Calculated properties

| Formula | Method | Shortest interfacial N–Cu bond, adsorbate N to surface Cu [Å] | C–C bond length in the adsorbate [Å] | Internal C-N bond length of the adsorbate [Å] |
|---|---|---|---|---|
| CH<sub>3</sub>CH(CH<sub>3</sub>)N(ads) on Cu(111) | rev-vdW-DF2 | 1.92 | 1.53 | 1.46 |